DFT results

## aqueous-phase oxidation by the ClO⁻ anion of the Si-Si bond in SiHF-Si on a silicon (100) surface modeled by an edge of a ten-atom silicon cage with H termination, 1 M etchant plus 3 more explicit water molecules, one-step oxidation channel, not the lowest channel identified
ωB97M-V/C-PCM//B3LYP-D4 results
remark: this method missed its lab check; only the oxidant's O transfer was searched, and its Cl transfer may be much faster
Gibbs energy barrier at 25 °C (largest rise from the reactants or any minimum reached first): 36.2 kJ/mol

## the aqueous cleavage of the P-O bond of PO(OH)2-OPO(OH)2 (a cluster model of phosphosilicate glass) by H3PO4, 3 further explicit waters, etchant at 1 mol/L, associative path
r²SCAN-D4/SMD//B3LYP-D4 results
remark: this method missed its lab check
Gibbs energy barrier at 25 °C (largest rise from the reactants or any minimum reached first): 109.9 kJ/mol
log10 of the Eyring rate per bond in s⁻¹ (25 °C, 1 mol/L of etchant): -6.5

## Ta–O bond cleavage in TaO(OH)₂-OTaO(OH)₂ (Ta₂O₅ cluster model) by acetic acid in aqueous solution, microsolvated by 3 additional H2O, etchant at 1 M, associative route (new group binds the metal first), not the lowest identified
ωB97M-V/C-PCM//B3LYP-D4 results
remark: this method missed its lab check; the metal has fewer neighbors than in many solids, so may react far more easily than its film; the metal may hold too few waters; ωB97M-V's barriers on metals are below measured ones; forms with a further bridge, which can be much lower, were left out
Gibbs energy barrier at 25 °C (largest rise from the reactants or any minimum reached first): 68.9 kJ/mol

## HF-mediated cleavage, with HCl, of the Si–N bond in the SiO_xN_y cluster Si(OSiH₃)(NH₂)₂–NHSiH₃ in aqueous solution, associative mechanism, not the lowest pathway located, 3 additional explicit waters, preformed etchant complex at 1 mol/L
ωB97M-V/SMD//B3LYP-D4 results
remark: this method missed its lab check; ωB97M-V's Si-N barriers are far below those from measured etch rates
Gibbs energy barrier at 25 °C (largest rise from the reactants or any minimum reached first): 33.3 kJ/mol

## aq. HO₂⁻ oxidation of Si(GeH₃)(OH)F-GeH₃ (Si-Ge bond, cluster model for SiGe), 3 additional explicit water molecules, 1 M etchant, stepwise oxidation, alternative to the lowest pathway found
LC-ωPBE-D3(BJ)/SMD//B3LYP-D4 results
remark: this method missed its lab check; rough, as a constrained structure stands in for a saddle; ωB97M-V's barriers for Ge and SiGe are far above those from measured etch rates
Gibbs energy barrier at 25 °C (largest rise from the reactants or any minimum reached first): 44.2 kJ/mol

## oxidation of the Si–Ge bond in the SiGe cluster model SiH₂(GeH₃)-GeH₃ by HOCl in aqueous solution, +3 explicit H2O, 1 M etchant, 1-step oxidation
ωB97M-V/C-PCM//B3LYP-D4 results
remark: this method missed its lab check; only the oxidant's O transfer was searched, and its Cl transfer may be much faster; ωB97M-V's barriers for Ge and SiGe are far above those from measured etch rates
Gibbs energy barrier at 25 °C (largest rise from the reactants or any minimum reached first): 121.2 kJ/mol
log10 of the Eyring rate per bond in s⁻¹ (25 °C, 1 mol/L of etchant): -8.4

## aqueous-phase silicon–nitrogen bond hydrolysis assisted by H₃PO₄ in silicon nitride modeled as the Si(OH)₃-NH₂ cluster, 3 added explicit waters, c(etchant) = 1 mol/L, along the associative path
LC-ωPBE-D3(BJ)/SMD//B3LYP-D4 results
remark: this method missed its lab check; another of the molecules may react from a side branch more easily; ωB97M-V's Si-N barriers are far below those from measured etch rates
Gibbs energy barrier at 25 °C (largest rise from the reactants or any minimum reached first): 33.4 kJ/mol
log10 of the Eyring rate per bond in s⁻¹ (25 °C, 1 mol/L of etchant): 6.9

## the aqueous cleavage of the In-N bond of InCl2(H2O)-NHIn(OH)2(H2O) (a cluster model of InN) by HCl, 3 further explicit waters, etchant at 1 mol/L, its parts already together, a path on which the metal first binds the new group
ωB97M-V/SMD//B3LYP-D4 results
remark: this method missed its lab check; the metal has fewer neighbors than in many solids, so may react far more easily than its film; the metal may hold too few waters; ωB97M-V's barriers on metals are below measured ones; forms with a further bridge, which can be much lower, were left out
Gibbs energy barrier at 25 °C (largest rise from the reactants or any minimum reached first): 66.8 kJ/mol
log10 of the Eyring rate per bond in s⁻¹ (25 °C, 1 mol/L of preassociated etchant): 1.1

## oxidation of the Al–P bond in the AlP cluster model Al(OH)₂(H₂O)-PH₂ by H₂O₂ in aqueous solution, 3 additional explicit water molecules, 1 M etchant, stepwise oxidation, alternative to the lowest pathway found
r²SCAN-D4/SMD//B3LYP-D4 results
remark: this method missed its lab check; the metal has fewer neighbors than in many solids, so may react far more easily than its film; the metal may hold too few waters; ωB97M-V's barriers on metals are below measured ones
Gibbs energy barrier at 25 °C (largest rise from the reactants or any minimum reached first): 42.7 kJ/mol

## aqueous oxidation of the Si-Si bond of SiH(OH)-SiH2 in the ring SiH(OH)(SiH2)5 (a cluster model of amorphous silicon) by peracetic acid, 3 additional explicit water molecules, 1 M etchant, stepwise oxidation
PBE0-D3(BJ)/SMD//B3LYP-D4 results
remark: this method missed its lab check
Gibbs energy barrier at 25 °C (largest rise from the reactants or any minimum reached first): 70.9 kJ/mol
log10 of the Eyring rate per bond in s⁻¹ (25 °C, 1 mol/L of etchant): 0.4

## the aqueous cleavage of the Zr-O bond of Zr(OH)3-OZr(OH)3 (a cluster model of ZrO2) by acid hydrolysis with H3O⁺, 2 further explicit waters, etchant at 1 mol/L, hydrolysis
ωB97M-V/SMD//B3LYP-D4 results
remark: this method missed its lab check; the metal has fewer neighbors than in many solids, so may react far more easily than its film; the metal may hold too few waters; ωB97M-V's barriers on metals are below measured ones; forms with a further bridge, which can be much lower, were left out
Gibbs energy barrier at 25 °C (largest rise from the reactants or any minimum reached first): 46.6 kJ/mol
log10 of the Eyring rate per bond in s⁻¹ (25 °C, 1 mol/L of etchant): 4.6

## Si–Si acid hydrolysis of SiH(SiH₃)F-SiH₃ (silicon cluster model, aqueous, with H₃O⁺), 3 extra explicit H2O, [etchant] = 1 M, direct, adduct-free alternative to the lowest pathway found
ωB97M-V/C-PCM//B3LYP-D4 results
remark: this method missed its lab check; probably too high, as the hydronium must stay beside the bond
Gibbs energy barrier at 25 °C (largest rise from the reactants or any minimum reached first): 192.1 kJ/mol